Computed values

MgZnAl4O8 (F-43m)
functional: SevenNet-l3i5 (machine-learned potential)
E_form: -2.8 eV per atom

Ge2TeSe (Pmc21, no. 26), atomically thin sheet, 1-layer slab
functional: DFT-LDA
remark: doubtful: it includes the strain energy of another functional's geometry
E_form: 0.0 eV per atom

VSnS4 (P2/m)
functional: DFT-LDA
remark: doubtful: it includes the strain energy of another functional's geometry
E_form: -0.7 eV per atom

SnPb3Te4 (Pm-3m, no. 221)
functional: r2SCAN+rVV10
E_form: -0.4 eV per atom

CdSbS2Cl (Pnma, no. 62)
functional: DFT (PBEsol)
remark: doubtful: it includes the strain energy of another functional's geometry
E_form: -0.6 eV per atom

ScAlO3 (C2/m)
functional: AM05
E_form: -3.3 eV per atom

TiSnTaS6 (R3, no. 146), atomically thin sheet, 1-layer slab
functional: PET-OMAD-S (machine-learned potential)
remark: doubtful: it includes the strain energy of another functional's geometry
E_form: -0.9 eV per atom

La2GaAlO6 (R-3, no. 148)
functional: PBE+D3(BJ)
remark: doubtful: it includes the strain energy of another functional's geometry
E_form: -3.0 eV per atom

Sn2GeSe6 (P-31m, no. 162), atomically thin sheet, 1-layer slab
functional: PET-OMAD-S+D3(BJ) (machine-learned potential)
E_form: -0.2 eV per atom

Sn6Ge3Si5 (Cm, no. 8)
functional: MACE-MPA-0 (machine-learned potential)
E_form: 0.1 eV per atom

cubic ScN
functional: DFT (PBE)
E_form: -1.9 eV per atom
measured: formation enthalpy -75 kcal/mol, or -1.63 eV/atom (298 K)

HfSSe (R3m, no. 160)
functional: PBE+D3(BJ)
E_form: -1.3 eV per atom

In6Se3Te2S (Cm, no. 8), atomically thin sheet, 1-layer slab
functional: PBE+D3(BJ)
E_form: -0.4 eV per atom

Th3Si2 (P4/mbm, no. 127)
functional: DFT (PBEsol)
E_form: -0.7 eV per atom
measured: formation enthalpy -284.9 kJ/mol, or -0.5906 eV/atom (tetragonal, 298 K)

Ge2N2O (Cmc21, no. 36)
functional: DFT-LDA
remark: doubtful: it includes the strain energy of another functional's geometry
E_form: -0.8 eV per atom

Sn2Ge3SeTe4 (Cm, no. 8)
functional: DFT (PBE)
remark: doubtful: it includes the strain energy of another functional's geometry
E_form: -0.2 eV per atom